DFT results

According to ωB97X-D3(BJ), gaseous RuO3F2 (name: difluorotrioxoruthenium) has a θ_min(O–Ru–O) of 118 deg and a widest angle at ruthenium between two Ru–O bonds of 123 deg.